First-principles data

GGA-PBEsol predicts that the (100) surface of MgGaN (P4/nmm) (4.8 Å film) has a surface energy per unit area of 1.59 J m⁻². revTPSS gives BAlP2 (11-20) (R3m) (t_film = 3.5 Å) (remark: doubtful: it includes the strain energy of another functional's geometry) a surface energy per unit area of 0.52 J m⁻². LDA gives PbSnSTe (100) (Pmmn) (t_film = 8.7 Å) (remark: doubtful: it includes the strain energy of another functional's geometry) a surface energy per unit area of 0.38 J m⁻². PET-MAD-S 1.6 (machine-learned potential) predicts that HfTiN (100) (Pmn2_1) (t_film = 4.7 Å) has a surface energy per unit area of 2.63 J m⁻². GGA-PBEsol gives LiAsSe2 (110) (C2/m) (t_film = 10.8 Å) (remark: doubtful: the cells may differ in a second way, such as a distortion that only some of them made, so their differences needn't come from the stated change) a surface energy per unit area of 0.14 J m⁻². r²SCAN predicts that epsilon-TiH2 (101) (I4/mmm) (t_film = 10.2 Å) (remark: doubtful: it includes the strain energy of another functional's geometry) has a surface energy per unit area of 1.36 J m⁻². GGA-PBE predicts that TaNbAsP (010) (Imm2) (t_film = 3.4 Å) (remark: doubtful: it includes the strain energy of another functional's geometry) has a surface energy per unit area of 1.80 J m⁻². PET-MAD-S 1.6 (machine-learned potential) gives the (010) surface of WGeSi (Cmcm) (4.0 Å film) a surface energy per unit area of 1.50 J m⁻². PET-MAD-S 1.6 (machine-learned potential) predicts that B1 PbS (001) (t_film = 14.9 Å) has a surface energy per unit area of 0.26 J m⁻². GGA-PBEsol gives TiNbSi4 (110) (F222) (t_film = 8.3 Å) a surface energy per unit area of 2.65 J m⁻². PBE+D3(BJ) gives the (001) facet of ferruccite (NaBF4) (t_film = 6.9 Å) (remark: doubtful: it includes the strain energy of another functional's geometry) a surface energy per unit area of 0.22 J m⁻². GGA-PBE predicts that the (100) surface of Hf2TaC3 (C2/m) (13.6 Å film) (remark: doubtful: it includes the strain energy of another functional's geometry) has a surface energy per unit area of 1.66 J m⁻².